Simulation summary

| Crystal | Symmetry | Case | Method | Remark | Result |
|---|---|---|---|---|---|
| zinc-blende GeSi | F-43m | Br on Ge's site | DFT (r2SCAN) | - | nearest-neighbour Br–Si distance, charge state 0 2.55 angstrom; Br off-site displacement, q = 0 0.61 angstrom |
| the gas-phase dissociation GaMe3(NHMe2)⁺ → GaMe3 + HNMe2⁺ | - | - | ωB97M-V//ωB97X-D3(BJ) | not checked against measurements | ΔE of dissociation at 0 K 1.36 eV |
| methylated a-SiO2 (SiOCH model) with 2.8 Si-CH3 and 1.4 OH per nm² | - | reaction O-H* + Ta(NMe2)5 → O-Ta(NMe2)4* + HNMe2 (Ta(NMe2)5 = pentakis(dimethylamido)tantalum), 1.45 nm² cell | r²SCAN+rVV10 | one patch of a glass that a learned potential made; the slab may have a lower form | dTS(H–N) of the bond formed in the reaction 1.33 angstrom; dTS(Ta–O) of the bond formed in the reaction 3.36 angstrom; O–H separation at the saddle point for the bond that breaks 1.16 angstrom; Ta–N separation at the saddle point for the bond that breaks 2.22 angstrom; lower bound on the imaginary frequency along the reaction coordinate at the transition state 465 cm^-1; ZPE correction to ETS (reference: separated reactants) -0.05 eV |
| lone bismuth atom on a free-standing one-layer 1H-WS2 membrane with one missing S atom in the top face | - | - | HSE06+rVV10 on r²SCAN+rVV10 geometries | not checked against measurements | Eb(top→bottom) through the sheet, referenced to the landing site 9.33 eV; crossing barrier from the lower face to the upper face, with the landed adatom as initial state 6.52 eV |
| a 2-atom Rh cluster on monolayer MoTe2 | - | unreacted with the surface | DFT-PBEsol | the same calculation in r2SCAN+rVV10 missed its lab check; an atom lies within the surface; a much lower form may have been missed | energy of the heaped or upright form less the flat-lying form -1.03 eV |
| the reaction CH3C(CH)NCCHN* → CH3C(C)NCCHN* + H* on Al/Co-terminated CoAl(110) | - | - | harmonic transition-state theory on r²SCAN+rVV10//rev-vdW-DF2 | the same calculation in rev-vdW-DF2 missed its lab check on barriers; the energy of spin polarization is rev-vdW-DF2's; the slab's lower magnetic state isn't used | log10 of the rate constant of the forward reaction in s⁻¹ at 200 °C 10.4; log10 of the rate constant of the forward reaction in s⁻¹ at 300 °C 11.1; log10 of the rate constant of the forward reaction in s⁻¹ at 400 °C 11.6 |
| intermediate of the gas-phase oxidative addition Mo(CH2CHCH2)Cp(CO) + H2 → MoH2(CH2CHCH2)Cp(CO) | - | singlet, with both the old and the new bonds | ωB97M-V//ωB97X-D3(BJ) | not checked against measurements | ΔH(298 K) relative to separated reactants -79.1 kJ mol⁻¹ |
| cleavage of the Sn(SiH3)2–SiH3 bond in gas-phase Sn(SiH3)3 | - | - | r²SCAN-D4//ωB97X-D3(BJ) | not checked against measurements | D_0 1.98 eV |